| Formula | Symmetry | Theory | Formation enthalpy [eV per atom] |
|---|---|---|---|
| TlNb(AsO4)2 | P-3m1 | r²SCAN | -1.72 |
| hexagonal BaCa₂In₆O₁₂ | No. 174 | r²SCAN | -2.24 |
| tetragonal SrAlSn₃ | No. 107 | r²SCAN | -0.26 |
| monoclinic Cs₂Ga₂O(BO₃)₂ | No. 14 | r²SCAN | -2.33 |
| orthorhombic ThH₂Po | No. 59 | r²SCAN | -0.86 |
| monoclinic SbH₃C₂O₄F₆ | No. 9 | r2SCAN+rVV10 | -1.71 |
| NbRhAuZn | P4mm | r²SCAN | -0.38 |
| cubic Ag₆MnGeS₈ | No. 216 | r²SCAN | -0.24 |